Simulation summary

When cubic Nb6SbAl [Pm-3, #200] (lattice fixed to that of Nb6WAl) is calculated with r2SCAN, the density of states N(E) averaged over approximately E_F ± 0.2 eV is 1.264 states/eV per atom.
When trigonal In2AuSn2 intermetallic [P3m1, #156] is calculated with r2SCAN, the density of states N(E) averaged over approximately E_F ± 0.2 eV is 0.402 states/eV per atom, the Drude plasma energy ħω_p averaged over directions is 6.967 eV, the basal-plane Drude plasma energy ħω_p is 7.000 eV, the Drude plasma frequency for light polarized along c is 6.899 eV, the direction-averaged ρλ is 11.40 10⁻¹⁶ Ω m² and the in-plane ρ_0 × λ (⊥ c) is 11.47 10⁻¹⁶ Ω m².